Computed values

Within HSE06-D3(BJ)//r2SCAN+rVV10, the reaction O-[C4H12NSi]* + Hf(MeCp)2Me2 → O-Hf(MeCp)2Me* + [C4H12NSi]Me (Hf(MeCp)2Me2 = dimethylbis(methylcyclopentadienyl)hafnium) at a full inhibitor layer of bis(dimethylamino)dimethylsilane (bound by SiMe2(NMe2)2 + H* → SiC4H12N* + C2H7N; 2.1 per nm²), less one molecule per cell, on non-crystalline SiO2 with 4.1 surface OH groups per square nanometer (1.45 nm² cell) (remark: not checked against measurements; a higher saddle may lie on the way; from a constrained structure, not a true saddle; one patch of a glass that a learned potential made; the reference layer relaxed to a lower form; the slab has a lower form; the true top may be higher) is found to have a transition-state energy (relative to the separated reactants) of 1.89 eV and an activation barrier (from the adsorbed state) of 2.91 eV.